Calculated properties

We ran r2SCAN+rVV10 on PtSnTe4 (P2/m) and found that its unscreened intraband plasma energy is 2.39 eV, its smallest principal Drude plasma energy ħω_p is 2.12 eV, its lowest plasmon energy is 17.60 eV, its solar absorptance of an opaque sample is 43 %, its T_vis of a 10 nm film is 18 % and its width of the energy range where the principal components of Re ε differ in sign is 0.00 eV.
When LaYPt4In2 (P-6m2) is calculated with r2SCAN, the unscreened intraband plasma energy is 4.51 eV, the smallest principal Drude plasma energy ħω_p is 3.62 eV, the lowest plasmon energy is 12.11 eV, the LSPR quality factor −ε′/ε″ (λ = 633 nm) is 0.37, the solar absorptance of an opaque sample is 39 % and the T_vis of a 10 nm film is 38 %.
We ran r2SCAN+U on BaLa3Mn4O12 (Im-3m) and found that its unscreened intraband plasma energy is 3.35 eV, its lowest plasmon energy is 12.36 eV, its solar absorptance of an opaque sample is 69 %, its T_vis of a 10 nm film is 79 % and its mean ε2 over 800–2500 nm (interband only, no Drude term) is 3.2.
We ran r2SCAN on niobium oxide (Nb₆O₁₃) (C2/m) and found that its unscreened intraband plasma energy is 0.99 eV, its smallest principal Drude plasma energy ħω_p is 0.54 eV, its lowest plasmon energy is 12.56 eV, its solar absorptance of an opaque sample is 76 %, its T_vis of a 10 nm film is 76 % and its width of the energy range where the principal components of Re ε differ in sign is 0.00 eV.
We ran r2SCAN on strontium nickel germanide (SrNiGe₂) (R3̄m) and found that its unscreened intraband plasma energy is 4.56 eV, its smallest principal Drude plasma energy ħω_p is 3.32 eV, its lowest plasmon energy is 14.27 eV, its LSPR quality factor −ε′/ε″ (λ = 633 nm) is 0.00, its solar absorptance of an opaque sample is 52 % and its T_vis of a 10 nm film is 41 %.
When cesium silver strontium bromide (Cs₃Ag₂SrBr₉) (P3̄m1) is calculated with r2SCAN+rVV10, the unscreened intraband plasma energy is 0.97 eV, the smallest principal Drude plasma energy ħω_p is 0.66 eV, the lowest plasmon energy is 1.39 eV, the width of the transparent region above the plasmon frequency is 0.00 eV, the solar absorptance of an opaque sample is 77 % and the T_vis of a 10 nm film is 93 %.
We ran r2SCAN on Sc₅Rh₄Al intermetallic (P4/mmm) and found that its unscreened intraband plasma energy is 3.75 eV, its smallest principal Drude plasma energy ħω_p is 3.41 eV, its lowest plasmon energy is 11.89 eV, its LSPR quality factor −ε′/ε″ (λ = 633 nm) is 0.26, its solar absorptance of an opaque sample is 43 % and its T_vis of a 10 nm film is 37 %.
We ran r2SCAN on HfZr12Al3 (P4/mmm) and found that its unscreened intraband plasma energy is 2.79 eV, its smallest principal Drude plasma energy ħω_p is 2.33 eV, its lowest plasmon energy is 16.26 eV, its LSPR quality factor −ε′/ε″ (λ = 633 nm) is 0.14, its solar absorptance of an opaque sample is 37 % and its T_vis of a 10 nm film is 20 %.
We ran r2SCAN on SnZr₄C₂S (P6̄m2) and found that its unscreened intraband plasma energy is 3.55 eV, its smallest principal Drude plasma energy ħω_p is 2.12 eV, its lowest plasmon energy is 19.06 eV, its LSPR quality factor −ε′/ε″ (λ = 633 nm) is 0.06, its solar absorptance of an opaque sample is 46 % and its T_vis of a 10 nm film is 32 %.
We ran r2SCAN on La3Rh4Ge4 (Immm) and found that its unscreened intraband plasma energy is 2.85 eV, its smallest principal Drude plasma energy ħω_p is 2.01 eV, its lowest plasmon energy is 13.15 eV, its solar absorptance of an opaque sample is 45 %, its T_vis of a 10 nm film is 32 % and its width of the energy range where the principal components of Re ε differ in sign is 0.00 eV.
We ran r2SCAN on Ti2MoRu (P4/mmm) and found that its unscreened intraband plasma energy is 6.90 eV, its smallest principal Drude plasma energy ħω_p is 6.64 eV, its lowest plasmon energy is 11.08 eV, its solar absorptance of an opaque sample is 36 %, its T_vis of a 10 nm film is 15 % and its width of the energy range where the principal components of Re ε differ in sign is 0.00 eV.
We ran r2SCAN on Pt₂NiAl intermetallic (I4/mmm) and found that its unscreened intraband plasma energy is 5.59 eV, its lowest plasmon energy is 18.48 eV, its LSPR quality factor −ε′/ε″ (λ = 633 nm) is 0.04, its solar absorptance of an opaque sample is 39 %, its T_vis of a 10 nm film is 19 % and its mean ε2 over 800–2500 nm (interband only, no Drude term) is 27.
When Y₂Rh₂Cu intermetallic (C2/c) is calculated with r2SCAN, the unscreened intraband plasma energy is 3.36 eV, the smallest principal Drude plasma energy ħω_p is 3.10 eV, the lowest plasmon energy is 11.59 eV, the solar absorptance of an opaque sample is 44 %, the T_vis of a 10 nm film is 23 % and the width of the energy range where the principal components of Re ε differ in sign is 0.00 eV.
When NiIr2Pt (I-4m2) is calculated with r2SCAN, the unscreened intraband plasma energy is 5.65 eV, the smallest principal Drude plasma energy ħω_p is 3.68 eV, the LSPR quality factor −ε′/ε″ (λ = 633 nm) is 0.54, the solar absorptance of an opaque sample is 24 %, the T_vis of a 10 nm film is 9 % and the width of the energy range where the principal components of Re ε differ in sign is 0.00 eV.
When Y4MgS5 (I4/m) is calculated with r2SCAN, the unscreened intraband plasma energy is 4.26 eV, the smallest principal Drude plasma energy ħω_p is 3.64 eV, the lowest plasmon energy is 2.79 eV, the width of the transparent region above the plasmon frequency is 1.52 eV, the LSPR quality factor −ε′/ε″ (λ = 633 nm) is 1.6 and the solar absorptance of an opaque sample is 34 %.
We ran r2SCAN on YbMnGe (P-62m) and found that its unscreened intraband plasma energy is 0.93 eV, its lowest plasmon energy is 15.41 eV, its solar absorptance of an opaque sample is 52 %, its T_vis of a 10 nm film is 23 % and its mean ε2 over 800–2500 nm (interband only, no Drude term) is 20.